First-principles data

Crystal & Space group & System & Functional & Remark & Result \\
\hline
WRu3CoSi5 & P4mm, No. 99 & (110) slab, 6.2 Å film & SG4 & - & calculated electronic band gap 0.0 eV \\
BiSbSe2Te & R3m, No. 160 & 2D slab, 1 layer & r²SCAN+D4 & - & electron affinity χ 4.6 eV \\
orthorhombic CuGeO3 & - & platinum atom occupying a copper lattice site, 1 in 6 & rVV10 & not the ground state & total spin moment m_s of the cell 5 μB; maximum atom-resolved spin moment 0.640 μB \\
Cu2GeSSe2 & Imm2, No. 44 & (010) slab, 11.5 Å film & BLYP & - & density of states within about 0.2 eV of the Fermi energy 0.193 states/eV per atom \\
Ru3Co4Rh & Pmm2, No. 25 & - & r2SCAN meta-GGA & - & heat of formation 0.1 eV atom⁻¹ \\
Sr6ZrO8 & Fm-3m, No. 225 & - & r2SCAN meta-GGA & - & longitudinal sound velocity v_l (polycrystalline) 6.031 km s⁻¹; aggregate shear-wave velocity V_S 3.532 km s⁻¹; Θ_D (elastic) 449.1 K \\
PtAu2 & I4/mmm, No. 139 & neutral native gold interstitial, 27-atom cell, Pt-rich & optB86b-vdW & doubtful: it includes the strain energy of another functional's geometry & formation enthalpy 6.3 eV \\
Ta2MoRh9 & P4/mmm, No. 123 & - & v2-sregTM & - & density of states within about 0.4 eV of the Fermi energy 0.631 states/eV per atom \\